Co2Ni6Cu2H5 (space group P-3m1) / r²SCAN (remark: the magnetic order is undecided) / max. atomic moment 2.03 Bohr magnetons / spontaneous magnetization 0.00 T / abs((N_↑ − N_↓)/(N_↑ + N_↓)) at E<sub>F</sub> 0.00 % / energy by which FM order is favored over the best competing order -2.6 meV per magnetic atom
monoclinic Co2 O8 Zn5 (space group Cm) / r²SCAN+U / max. atomic moment 3.02 Bohr magnetons / spontaneous magnetization 0.00 T / energy by which FM order is favored over the best competing order -148 meV per magnetic atom
RaMn2N2 (space group I4/mmm) / r²SCAN / max. atomic moment 3.36 Bohr magnetons / spontaneous magnetization 0.00 T / energy by which FM order is favored over the best competing order -873 meV per magnetic atom
LaF (space group I4/mmm) / r²SCAN (remark: the magnetic order is undecided) / max. atomic moment 0.22 Bohr magnetons / spontaneous magnetization 0.08 T / abs((N_↑ − N_↓)/(N_↑ + N_↓)) at E<sub>F</sub> 34 % / energy by which FM order is favored over the best competing order 1 meV per magnetic atom
monoclinic Hf1 O6 Tc2 (space group C2/m) / r²SCAN / max. atomic moment 1.28 Bohr magnetons / spontaneous magnetization 0.00 T
triclinic B1 Mn1 O5 Y1 (space group P-1) / r²SCAN+U / max. atomic moment 2.55 Bohr magnetons / spontaneous magnetization 0.00 T / energy by which FM order is favored over the best competing order -16 meV per magnetic atom
monoclinic Co4 Ga1 Mn2 (space group P2<sub>1</sub>/m) / r²SCAN / max. atomic moment 3.35 Bohr magnetons / spontaneous magnetization 1.90 T / abs((N_↑ − N_↓)/(N_↑ + N_↓)) at E<sub>F</sub> 49 % / energy by which FM order is favored over the best competing order 39.4 meV per magnetic atom
orthorhombic As1 Cs1 Mn4 S3 (space group Cmcm) / HSE / max. atomic moment 4.20 Bohr magnetons / energy by which FM order is favored over the best competing order -309 meV per magnetic atom
NiTi2Te5 (space group P-3m1) / r²SCAN+rVV10 / max. atomic moment 0.20 Bohr magnetons / spontaneous magnetization 0.01 T / abs((N_↑ − N_↓)/(N_↑ + N_↓)) at E<sub>F</sub> 15 %
Rb2PtCr2Se4 (space group Fmmm) / r²SCAN+rVV10 / max. atomic moment 3.33 Bohr magnetons / spontaneous magnetization 0.00 T / energy by which FM order is favored over the best competing order -102 meV per magnetic atom
ScVAsSe2 (space group P2/m) / r²SCAN+rVV10 (remark: the magnetic order is undecided) / max. atomic moment 2.42 Bohr magnetons / spontaneous magnetization 0.03 T / abs((N_↑ − N_↓)/(N_↑ + N_↓)) at E<sub>F</sub> 17 % / energy by which FM order is favored over the best competing order -75 meV per magnetic atom
trigonal B1 Sc4 (space group P-3m1) / r²SCAN (remark: the magnetic order is undecided) / max. atomic moment 0.56 Bohr magnetons / spontaneous magnetization 0.23 T / abs((N_↑ − N_↓)/(N_↑ + N_↓)) at E<sub>F</sub> 5 % / energy by which FM order is favored over the best competing order 2 meV per magnetic atom
Zn7Mo6O24 (space group P-1) / r²SCAN+U / max. atomic moment 0.43 Bohr magnetons / spontaneous magnetization 0.00 T / energy by which FM order is favored over the best competing order -7 meV per magnetic atom
rhombohedral Cr1 Mo1 Ti2 (space group R-3m) / r²SCAN / max. atomic moment 2.80 Bohr magnetons / spontaneous magnetization 0.00 T / abs((N_↑ − N_↓)/(N_↑ + N_↓)) at E<sub>F</sub> 0.00 % / energy by which FM order is favored over the best competing order -441 meV per magnetic atom
monoclinic C2 Cr1 Mg1 O6 (space group C2) / r²SCAN+U+rVV10 / max. atomic moment 3.15 Bohr magnetons / spontaneous magnetization 0.00 T / energy by which FM order is favored over the best competing order -3 meV per magnetic atom
Ta2MoFe6 (space group P63mc) / r²SCAN / max. atomic moment 2.64 Bohr magnetons / spontaneous magnetization 1.38 T / abs((N_↑ − N_↓)/(N_↑ + N_↓)) at E<sub>F</sub> 18 % / energy by which FM order is favored over the best competing order 9 meV per magnetic atom
orthorhombic Co1 Pd5 Si3 (space group Amm2) / r²SCAN (remark: the magnetic order is undecided) / max. atomic moment 1.63 Bohr magnetons / spontaneous magnetization 0.00 T / abs((N_↑ − N_↓)/(N_↑ + N_↓)) at E<sub>F</sub> 0.00 % / energy by which FM order is favored over the best competing order -3.8 meV per magnetic atom
Li2MnGa (space group F-43m) / r²SCAN / max. atomic moment 4.07 Bohr magnetons / spontaneous magnetization 0.78 T / abs((N_↑ − N_↓)/(N_↑ + N_↓)) at E<sub>F</sub> 88 % / energy by which FM order is favored over the best competing order 50.6 meV per magnetic atom
orthorhombic Co2 Ni1 (space group Cmcm) / r²SCAN / max. atomic moment 1.94 Bohr magnetons / spontaneous magnetization 1.58 T / abs((N_↑ − N_↓)/(N_↑ + N_↓)) at E<sub>F</sub> 61 % / energy by which FM order is favored over the best competing order 148 meV per magnetic atom
monoclinic Mg1 O4 Ti3 (space group C2/m) / r²SCAN+U / max. atomic moment 1.03 Bohr magnetons / spontaneous magnetization 0.00 T / abs((N_↑ − N_↓)/(N_↑ + N_↓)) at E<sub>F</sub> 0.00 %
thiospinel CoRh<sub>2</sub>S<sub>4</sub> / r²SCAN / max. atomic moment 2.13 Bohr magnetons / spontaneous magnetization 0.00 T / energy by which FM order is favored over the best competing order -98 meV per magnetic atom
La2NiO5 (space group Cccm) / r²SCAN+U / max. atomic moment 0.93 Bohr magnetons / spontaneous magnetization 0.11 T / abs((N_↑ − N_↓)/(N_↑ + N_↓)) at E<sub>F</sub> 41 % / energy by which FM order is favored over the best competing order 7 meV per magnetic atom
hexagonal Fe1 Sb3 Ti2 (space group P6<sub>3</sub>/mmc) / r²SCAN / max. atomic moment 2.79 Bohr magnetons / spontaneous magnetization 0.00 T / abs((N_↑ − N_↓)/(N_↑ + N_↓)) at E<sub>F</sub> 0.00 % / energy by which FM order is favored over the best competing order -152.4 meV per magnetic atom
W2CrCu3 (space group P4mm) / r²SCAN / max. atomic moment 3.04 Bohr magnetons / spontaneous magnetization 0.02 T / abs((N_↑ − N_↓)/(N_↑ + N_↓)) at E<sub>F</sub> 1 %
monoclinic Co3 S5 Ti1 (space group C2/m) / r²SCAN+rVV10 / max. atomic moment 1.83 Bohr magnetons / spontaneous magnetization 0.00 T / abs((N_↑ − N_↓)/(N_↑ + N_↓)) at E<sub>F</sub> 0.00 % / energy by which FM order is favored over the best competing order -40 meV per magnetic atom
triclinic Bi1 Cu3 O4 (space group P-1) / r²SCAN+rVV10 / max. atomic moment 0.59 Bohr magnetons / spontaneous magnetization 0.06 T / energy by which FM order is favored over the best competing order -31 meV per magnetic atom
hexagonal Fe1 Os1 (space group P-6m2) / r²SCAN / max. atomic moment 2.74 Bohr magnetons / spontaneous magnetization 0.00 T / abs((N_↑ − N_↓)/(N_↑ + N_↓)) at E<sub>F</sub> 0.00 % / energy by which FM order is favored over the best competing order -259.3 meV per magnetic atom
monoclinic Fe1 I1 Mn1 Se2 (space group C2/m) / r²SCAN+rVV10 / max. atomic moment 4.33 Bohr magnetons / spontaneous magnetization 0.00 T / energy by which FM order is favored over the best competing order -252 meV per magnetic atom
orthorhombic C2 Cr4 Ga1 Li1 (space group Pmma) / r²SCAN / max. atomic moment 1.92 Bohr magnetons / spontaneous magnetization 0.00 T / abs((N_↑ − N_↓)/(N_↑ + N_↓)) at E<sub>F</sub> 0.00 %
monoclinic Ge1 O4 Tc1 (space group P2<sub>1</sub>/c) / HSE / max. atomic moment 1.70 Bohr magnetons / spontaneous magnetization 0.00 T / energy by which FM order is favored over the best competing order -100 meV per magnetic atom
rhombohedral Fe1 Ge1 Sc1 Se5 (space group R3m) / r²SCAN+rVV10 (remark: the magnetic order is undecided) / max. atomic moment 2.77 Bohr magnetons / spontaneous magnetization 0.00 T / abs((N_↑ − N_↓)/(N_↑ + N_↓)) at E<sub>F</sub> 0.00 %
monoclinic Bi1 Fe1 (space group C2/m) / r²SCAN+rVV10 / max. atomic moment 2.98 Bohr magnetons / abs((N_↑ − N_↓)/(N_↑ + N_↓)) at E<sub>F</sub> 47 %